DFT results

- Al1 As1 In3 P2 Sb1 (#1), -1% [010] uniaxial strain: HSE06 mean atomic volume 26.9 Å^3/atom
- TiRuCu2 (P4/mmm): LAK mean atomic volume 13.5 Å^3/atom